First-principles data

BEEF-vdW run on K2BiLuF8 (No. 123) finished: calculated band gap = 4.18 eV
evGW@r²SCAN run on TlNiAlF6 (P312), +2.4% biaxial strain in the (0001) plane (remark: doubtful: the step to a band edge, which was taken from another method's bands, may not hold here) finished: calculated band gap = 9.65 eV